Calculations on a (100) film of CaCu9Cd2 (about 8 Å thick, with Hg for the outermost Cd) with LDA yield a WF of 4.44 eV.